Simulation summary

Crystal	Space group	System	Method	Result
LaRhGe2	Cmcm	neutral Rh vacancy, 32-atom cell	GGA-PBEsol	DOS near E_F (about ±0.4 eV) 0.545 states/eV per atom
Co5Pt3Pd2	P4/mmm, #123	-	GGA-PBEsol	DOS near E_F (about ±0.4 eV) 1.186 states/eV per atom; spin polarization P close to the Fermi level -62.88 %; Hill-averaged shear modulus G_H 117.2 GPa; E_VRH 301.7 GPa; second-order elastic constant C11 459.6 GPa; second-order elastic constant C12 103.5 GPa
Ru2Co3NiAl6	Pmmm, #47	-	HSEsol	DOS near E_F (about ±0.4 eV) 0.205 states/eV per atom
BaMg6Ag4	P-6m2, #187	Al substituting for Mg (Al_Mg) (11-fold site), 1/18 substitution	WC	DOS near E_F (about ±0.4 eV) 0.516 states/eV per atom
LaPt2Ge	Pnma, #62	-	HSE	DOS near E_F (about ±0.4 eV) 0.271 states/eV per atom
MoN	P31c, #159	Zn substituting for Mo (Zn_Mo) (site 1 of 2), 1/24 substitution	HSE	DOS near E_F (about ±0.4 eV) 0.264 states/eV per atom
Rb2Mo3As3	P-6m2, #187	neutral Rb vacancy (V_Rb) (site 1 of 2), 32-atom simulation cell	r2SCAN+rVV10	DOS near E_F (about ±0.4 eV) 0.573 states/eV per atom
Ti5Ir3	P4/mmm, #123	-	revTPSS	DOS near E_F (about ±0.4 eV) 0.751 states/eV per atom
La2Pd4GaAs3	P-4m2	neutral As-on-Pd antisite (site 2 of 3), 30-atom cell	r²SCAN	DOS near E_F (about ±0.4 eV) 0.412 states/eV per atom
IrCu7	P4/mmm, #123	neutral Cu vacancy (V_Cu) (site 3 of 4), 32-atom simulation cell	GGA-PBEsol	DOS near E_F (about ±0.4 eV) 0.627 states/eV per atom
Li2IrSi3	P63/mmc	neutral N interstitial, 36-atom cell	r²SCAN	DOS near E_F (about ±0.4 eV) 0.250 states/eV per atom
A15 Nb3Pt	-	-	MS-PBEl	DOS near E_F (about ±0.4 eV) 1.081 states/eV per atom
MgFePd6	P4/mmm, #123	-	r²SCAN	DOS near E_F (about ±0.4 eV) 0.740 states/eV per atom; spin polarization P close to the Fermi level -21.73 %; maximum local spin moment 3.542 μ_B
Co3Ir3Cu2Al6	Pm	-	r²SCAN	DOS near E_F (about ±0.4 eV) 0.528 states/eV per atom; spin polarization P close to the Fermi level -24.74 %; maximum local spin moment 2.126 μ_B
Y4RuCu2Zn	R-3m, #166	Co substituting for Cu (Co_Cu), 1/8 substitution	HISS	DOS near E_F (about ±0.4 eV) 0.485 states/eV per atom
Ni3AuIn2	P-6m2, #187	neutral Au on the In site (Au_In) (9-fold site), 36-atom simulation cell	r2SCAN+rVV10	DOS near E_F (about ±0.4 eV) 0.811 states/eV per atom
ZrNiSi	P4/nmm, #129	Pt substituting for Ni (Pt_Ni), 1/8 substitution	r2SCAN+rVV10	DOS near E_F (about ±0.4 eV) 0.551 states/eV per atom
Hf3Cu4Si4	C2/m, #12	-	HSE12s	DOS near E_F (about ±0.4 eV) 0.314 states/eV per atom
Y2TiPd9	P4/mmm, #123	neutral Pd vacancy (V_Pd) (site 2 of 4), 24-atom simulation cell	r²SCAN	DOS near E_F (about ±0.4 eV) 0.379 states/eV per atom
TaSi2	P3_212, #153	La substituting for Ta (La_Ta), 1/9 substitution	HSEsol+SOC	DOS near E_F (about ±0.4 eV) 0.220 states/eV per atom
FeRu2B3	R32	-	SCAN+rVV10	DOS near E_F (about ±0.4 eV) 0.318 states/eV per atom; enthalpy of mixing ΔH_mix from the P-6m2 end members RuB and FeB 40.42 meV atom⁻¹
URuSn	P31m, #157	Al substituting for Sn (Al_Sn), 1/9 substitution	r²SCAN	DOS near E_F (about ±0.4 eV) 1.040 states/eV per atom; spin polarization P close to the Fermi level 40.12 %; net spin magnetisation per cell 17.46 μ_B; maximum local spin moment 2.076 μ_B
YCu2Zn3	P6/mmm, #191	Pt substituting for Cu (Pt_Cu), 1/12 substitution	r²SCAN	DOS near E_F (about ±0.4 eV) 0.444 states/eV per atom
La2Ir3CuAl4	C222	Zn substituting for Al (site 2 of 3), 1 in 12	r²SCAN	DOS near E_F (about ±0.4 eV) 0.630 states/eV per atom
Ba2ScPd4Sb3	C222, #21	Rb substituting for Ba (Rb_Ba), 1/6 substitution	HSE	DOS near E_F (about ±0.4 eV) 0.419 states/eV per atom
Ta3In	Pm-3n	Ag substituting for In, 1 in 8	rev-vdW-DF2	DOS near E_F (about ±0.4 eV) 1.209 states/eV per atom
SnSTe	I4_1md, #109	I substituting for Te (I_Te), 1/8 substitution	AM05	DOS near E_F (about ±0.4 eV) 0.332 states/eV per atom
Pd5Ag4	I4/mmm, #139	neutral Ag on the Pd site (Ag_Pd) (next to 6 Ag and 6 Pd), 27-atom simulation cell	r2SCAN+rVV10	DOS near E_F (about ±0.4 eV) 0.548 states/eV per atom
D022 TaAl3	-	In substituting for Ta (In_Ta), 1/9 substitution	DFT-LDA	DOS near E_F (about ±0.4 eV) 0.275 states/eV per atom
Sn5Ge4Si	Cm	Sb substituting for Sn (site 5 of 5), 6.67% Sb	r²SCAN	DOS near E_F (about ±0.4 eV) 0.187 states/eV per atom
Zr10Si7	P-31m	Hf substituting for Zr (site 1 of 3), 1 in 30	r2SCAN+rVV10	DOS near E_F (about ±0.4 eV) 0.560 states/eV per atom
AgCu2Al4	Fmm2, #42	-	DFT-LDA	DOS near E_F (about ±0.4 eV) 0.354 states/eV per atom